In the lab, GaN (zincblende, wurtzite) shows a density of 6.1 g/cm³ (300 K).
Q: What does r²SCAN give for NaCl-type GaN?
A: The crystal density is 7.416 g/cm^3, the average nearest-neighbor distance ⟨d$_{NN}$⟩ is 2.108 Å, the cell parameter a is 4.217 Å and the average of the 6 shortest interatomic distances from the N site is 2.108 Å.

Q: What does r²SCAN+D3(BJ) give for SnPt$_{2}$S$_{2}$Se$_{4}$ (#156)?
A: The crystal density is 7.516 g/cm^3, the average nearest-neighbor distance ⟨d$_{NN}$⟩ is 2.526 Å, the cell parameter a is 3.700 Å, the length of lattice vector c is 16.57 Å and the average of the 6 shortest interatomic distances from the Sn site is 2.632 Å.

Task: estimate the r²SCAN+D3(BJ) result for BiAsOS$_{2}$ (#129).
Answer: crystal density 6.410 g/cm^3, average nearest-neighbor distance ⟨d$_{NN}$⟩ 2.339 Å, cell parameter a 3.779 Å, length of lattice vector c 13.21 Å and mean radius of the first coordination shell around the arsenic site 2.204 Å

Q: What does r²SCAN give for TiBi$_{2}$ (#62)?
A: The crystal density is 10.38 g/cm^3, the average nearest-neighbor distance ⟨d$_{NN}$⟩ is 2.963 Å, the cell parameter a is 7.676 Å, the cell parameter along the b axis is 4.039 Å, the length of lattice vector c is 9.615 Å and the average of the 9 shortest interatomic distances from the Ti site is 3.084 Å.